Calculations on InCo$_{2}$Sm [Pmma] with DFT-PBEsol yield a current weighted mean free path at 300 K of 1.4 nm and a size of the currents spin polarisation of 0.0 %. Calculations on Sr4Zr3TiO12 [P-1] with DFT-r2SCAN yield a rms displacement along one axis at 298 K (Sr) of 0.092 Å, a rms displacement along one axis at 298 K (Zr) of 0.060 Å, a rms displacement along one axis at 298 K (Ti) of 0.073 Å and a rms displacement along one axis at 298 K (O) of 0.094 Å.